Calculated properties

r2SCAN+rVV10 run on TiFeSi (P-62m), neutral Fe vacancy, 27-atom cell, from the pure elements finished: ΔEf = 1.76 eV
rev-vdW-DF2 run on NbS3-I (P-1) finished: E_f = -0.97 eV/atom
HSE run on NiBiF5 (C2/c) (remark: not the ground state) finished: calculated maximum bandgap in the neighbourhood of the Fermi energy = 5.096 eV, calculated occupied-unoccupied gap = 5.096 eV, largest single-site spin moment (m_max) = 1.800 μ_B
HSE run on SiN2 (Pa-3), (110) surface, 9.4 Å film finished: calculated VBM–CBM gap = 1.93 eV